compound  symmetry  case  method  remark  result
wurtzite GaN  P63mc  vacancy of N next to interstitial H, net spin 1 μB at charge +1 and 0 μB at charge 0  DD-r²SCAN  one charge is never the lowest (negative U)  ΔQ in the one-dimensional configuration coordinate diagram (+1/0) 3.31 amu^½ Å; maximum atomic displacement between charge states +1 and 0 0.43 Å
amorphous In-Ga-Zn oxide (In:Ga:Zn = 1:4:1)  -  O atom (bonded to 3 Ga; 3.80 Å from the defect) at interstitial H (charge -1; as a hydroxyl; nearest metals Ga at 2.4 Å, In at 2.4 Å, Ga at 2.6 Å, Ga at 2.7 Å and Ga at 3.3 Å)  LAK on r²SCAN geometries  such values missed their lab check; a learned potential made the glass; metals trap two of the electrons, and in HSE06 such forms are almost never as stable as charge +1; includes a lasting rearrangement of the glass  ¹⁷O quadrupole coupling constant (C_Q) 4.27 MHz
an extra P atom in amorphous W2N  -  relaxed from the largest voids, mean over sites  r2SCAN  this method missed its lab check; a learned potential made the glass; some hops end in hardly any well; the glass settled further at some sites; single hops understate the barrier to diffusion  minimum single-hop barrier 1.81 eV; solution energy at the transition state of the lowest-barrier hop (bulk P reference) 1.01 eV
4H-SiC(11-20):H  -  reaction SiH3(g) + H* → SiH4(g) (abstraction by a radical) at a surface Si atom, 1.07 nm² cell  r²SCAN+rVV10  -  net charge of the reacting H atom from Bader analysis of the transition state -0.52 e
clean W(110) surface  -  reaction HfCl4 → HfCl3* + Cl* at a full inhibitor layer of hexafluoroacetylacetone (enol) (bound by Hhfac → C5HO2F6* + ½ H2; 2.0 per nm²), less one molecule per cell,, 1.48 nm² cell, gas at 10 Pa  transition-state theory on rev-vdW-DF2//r²SCAN+rVV10  not checked against measurements; the product can fall back, so it assumes a further step that takes 1 s; with estimated vibrations  log10(net TOF / s⁻¹) at 150 °C, without competing reactions 3.1; log10(net TOF / s⁻¹) at 250 °C, without competing reactions 2.6; log10(net TOF / s⁻¹) at 350 °C, without competing reactions 2.3
an isolated pair of neutral Ir and Pb atoms  -  lowest electronic state found, classical scattering by the repulsive part of the potential, by centre-of-mass energy  scalar-relativistic r²SCAN  not checked against measurements  transport cross section at 100 eV 6.03 Å²; transport cross section at 300 eV 4.03 Å²; transport cross section at 1000 eV 2.38 Å²; transport cross section at 3000 eV 1.38 Å²
SiH2I adsorbed on Ni/Si-terminated NiSi(111) precovered with 1.9 (Cp) per nm²  -  1.54 nm² cell  rev-vdW-DF2  this method missed its lab check on clean surfaces  formation energy taking SiH4(g), HI(g) and H2(g) as reference states -1.90 eV
elementary step AlHCl* + * → AlH* + Cl* on Cu(111)  -  -  rev-vdW-DF2  this method missed its lab check  Ea from the adsorbed reactant 0.47 eV
clean Ru(0001) surface  -  C atom (in CH3; bonded to 3 H, and to 3 Ru of the surface) of reacted Pt(MeCp)Me3 (split into C2H6Pt (on Ru), C6H7 (on Ru) and CH3 (on Ru)), coverage 0.99 per nm²  PBEsol ΔSCF on r²SCAN+rVV10 geometries  not checked against measurements; other products may be lower  C 1s core-level shift with respect to C bound to 3 H and Pt in gaseous Pt(MeCp)Me3 after adding the adsorbate-free surface's work function 0.08 eV
amorphous HfO2 surface bearing 6.7 OH groups per nm²  -  reaction SiPh(OMe)3 → SiPh(OMe)2* + OMe* (SiPh(OMe)3 = trimethoxy(phenyl)silane), 1.19 nm² cell  r²SCAN+rVV10  this method missed its lab check on barriers; a lower path may exist; a proton moves first, over the path's highest saddle; includes a surface proton's move; one patch of a glass that a learned potential made; other bonds change too  barrier height measured from the adsorbed state 0.05 eV
•Ge≡O3 defect near the GeO2/Ge(001) interface  -  3.7 Å into the amorphous GeO2 from interface 2, total charge 0, reaction: Ge-H + H′2 → Ge-H′ + HH′  HISS  one path at one site in one model; not checked against measurements  IS energy vs. isolated neutral passivated site + H2(g) -0.02 eV; energy at the top of the reaction barrier, taking the isolated uncharged passivated site plus H2 in vacuum as zero 3.39 eV
amorphous 2:1:2 indium-gallium-zinc oxide  -  O atom (bonded to 2 In and 2 Zn; 2.85 Å from the defect) at an O vacancy holding two H (charge 0; as two H on metals; the missing O was bonded to 2 In, 1 Ga and 1 Zn; nearest metals Zn at 1.9 Å, In at 2.2 Å, Ga at 2.3 Å, In at 2.6 Å and Zn at 3.1 Å)  LAK on r²SCAN geometries  such values missed their lab check; a learned potential made the glass; includes a lasting rearrangement of the glass  ¹⁷O quadrupole coupling constant (C_Q) -1.27 MHz